First-principles data

With a study of an altermagnet's splitting in HSE06 (with r2SCAN's k-mesh correction), we obtain for Sr2MgMn3Sb4 (space group C2) (remark: from a coarse k-mesh) a mean altermagnetic splitting in HSE06 of 0.010 eV.

Calculations on MnFe2GaO4(OH)4 (space group P21) with a study of an altermagnet's splitting in HSE06 (with r2SCAN's k-mesh correction) (remark: from a coarse k-mesh) yield a mean altermagnetic splitting in HSE06 of 0.087 eV.

With a test of r2SCAN+rVV10's magnetic order (no splitting calculated), we obtain for Rb2TcNCl5 (space group Pnma) a mean altermagnetic splitting in HSE06 of 0.000 eV.

Calculations on MgRuVO6 (space group P-42_1m) with a study of an altermagnet's splitting in HSE06 (with r2SCAN's k-mesh correction) (remark: from a coarse k-mesh) yield a mean altermagnetic splitting in HSE06 of 0.064 eV.

With a study of an altermagnet's splitting in HSE06 (with r2SCAN's k-mesh correction), we obtain for NaMnO2 (space group C2/c) (remark: from a coarse k-mesh) a mean altermagnetic splitting in HSE06 of 0.141 eV.

Calculations on LaCrN2 (space group Fdd2) with a test of r2SCAN's magnetic order (no splitting calculated) yield a mean altermagnetic splitting in HSE06 of 0.000 eV.

Calculations on CuMn2Ti2O6(OH)4 (space group P2_1/c) with a study of an altermagnet's splitting in HSE06 (with r2SCAN's k-mesh correction) (remark: from a coarse k-mesh) yield a mean altermagnetic splitting in HSE06 of 0.051 eV.

With a test of r2SCAN's magnetic order (no splitting calculated), we obtain for CaCuF4 (space group I4/mcm) a mean altermagnetic splitting in HSE06 of 0.000 eV.

Calculations on LiVI3 (space group R3c) with a test of r2SCAN+U+rVV10's magnetic order (no splitting calculated) yield a mean altermagnetic splitting in HSE06 of 0.000 eV.

With a study of an altermagnet's splitting in HSE06 (with r2SCAN's k-mesh correction), we obtain for SrMn2Sb2 (space group I41md) (remark: from a coarse k-mesh) a mean altermagnetic splitting in HSE06 of 0.083 eV.

With a study of an altermagnet's splitting in HSE06 (with r2SCAN+rVV10's k-mesh correction), we obtain for CsReBr2Cl2 (space group C2/c) a mean altermagnetic splitting in HSE06 of 0.045 eV.

With a test of r2SCAN+U+rVV10's magnetic order (no splitting calculated), we obtain for Tl2CrBr4 (space group P4/mmm) a mean altermagnetic splitting in HSE06 of 0.000 eV.

With a test of r2SCAN+rVV10's magnetic order (no splitting calculated), we obtain for vanadium triiodide (VI3) (space group P6_3/mcm) a mean altermagnetic splitting in HSE06 of 0.000 eV.

Calculations on CuFeBr4 (space group P-42c) with a study of an altermagnet's splitting in HSE06 (with r2SCAN+U+rVV10's k-mesh correction) (remark: from a coarse k-mesh) yield a mean altermagnetic splitting in HSE06 of 0.051 eV.

Calculations on TcCl2F2 (space group I-42m) with a study of an altermagnet's splitting in HSE06 (with r2SCAN's k-mesh correction) (remark: from a coarse k-mesh) yield a mean altermagnetic splitting in HSE06 of 0.070 eV.

With a study of an altermagnet's splitting in HSE06 (with r2SCAN+U's k-mesh correction), we obtain for NiMnCl4 (space group Fdd2) (remark: from a coarse k-mesh) a mean altermagnetic splitting in HSE06 of 0.083 eV.